Q: What does optPBE-vdW give for La₄InSnGe₄ (space group P4/m) (remark: doubtful)?
A: The density of states N(E) averaged over approximately EF ± 0.2 eV is 0.495 states/eV per atom.

Q: What does GGA-PBEsol give for Ag₂ReF₆ (space group P-3m1) (remark: without LO-TO splitting)?
A: The highest phonon wavenumber at q = 0 (without LO–TO splitting) is 593 cm⁻¹.

Q: What does MACE-MPA-0 (machine-learned potential) give for PtNi₂Si₄ (space group R-3m)?
A: The isotropic shear modulus μ (Hill approximation) is 60.92 GPa, the polycrystalline Young's modulus (Hill) is 163.0 GPa, the elastic constant C11 is 225.8 GPa, the elastic constant C12 is 153.1 GPa, the elastic constant C13 is 106.4 GPa and the elastic constant C33 is 330.5 GPa.

Q: What does r²SCAN give for scheelite-type LuVO₄ (+2.4% uniaxial strain along [100])?
A: The electron band mass is 2.29 m0.

Q: What does PET-MAD-S 1.6 (machine-learned potential) give for Ag₂MgSiS₂Se₂ (space group C2)?
A: The V/N is 23.3 Å^3/atom.

Task: estimate the LDA result for WOBr4 (space group I4) (-0.75% biaxial strain in the (001) plane).
Answer: computed direct band gap 0.991 eV

Q: What does r²SCAN give for Au2CuSn4 (space group C2/m) (at 1 GPa)?
A: The lattice parameter a is 12.73 angstrom, the b is 4.167 angstrom, the unit-cell parameter c is 7.047 angstrom, the calculated density is 9.946 g/cc, the mean distance to the closest neighbouring atom is 2.688 angstrom and the d_min(Sn–first shell) is 2.697 angstrom.

Q: What does BLYP give for LaInSeTe (space group R3m)?
A: The elastic constant C13 is 8.81 GPa, the elastic constant C33 is 22.94 GPa, the elastic constant C44 is 9.28 GPa, the Hill-averaged Poisson ratio is 0.235, the polycrystalline longitudinal elastic wave velocity vl is 2.614 km/s and the transverse elastic wave velocity in the polycrystal is 1.538 km/s.

Task: estimate the SCAN0 result for In₃GaAl₂Sb₆ (space group C222).
Answer: computed direct band gap 1.347 eV

Q: What does GGA-PBEsol give for Mg₃La₃NiPd₂ (space group P-62m) (+1% biaxial strain in the (10-10) plane)?
A: The density of states N(E) averaged over approximately EF ± 0.2 eV is 0.764 states/eV per atom, the ΔE vs. the undeformed cell is 1.103 meV atom⁻¹ and the mean in-plane stress (negative in compression) is 0.796 GPa.

Task: estimate the rVV10 result for beta-oxygen (O).
Answer: net magnetic moment μ 1.00 μB per atom

Task: estimate the GGA-PBEsol result for Nb₃ZnIn₂ (space group P4/mmm) (at 6 GPa).
Answer: computed electronic band gap 0.00 eV

Q: What does r²SCAN give for MoCu₃ (space group P6₃/mmc)?
A: The calculated density is 9.398 g/cc, the mean distance to the closest neighbouring atom is 2.562 angstrom, the lattice parameter a is 5.323 angstrom, the unit-cell parameter c is 4.128 angstrom and the average Cu-site bond length (12 nearest neighbors) is 2.614 angstrom.

Q: What does GGA-PBEsol give for La₃Cu (space group Pnma)?
A: The V/N is 29.2 Å^3/atom.

Task: estimate the MACE-MPA-0 (machine-learned potential) result for InGa₄N₅ (space group Cm).
Answer: isotropic shear modulus μ (Hill approximation) 84.74 GPa, polycrystalline Young's modulus (Hill) 212.8 GPa, Hill-averaged Poisson ratio 0.256, empirical Vickers hardness estimate 12.80 GPa, polycrystalline longitudinal elastic wave velocity vl 6.452 km/s and transverse elastic wave velocity in the polycrystal 3.696 km/s

Q: What does r²SCAN give for CoNi2Si2 (space group I4/mmm)?
A: The net magnetic moment μ is 0.42 μB per atom.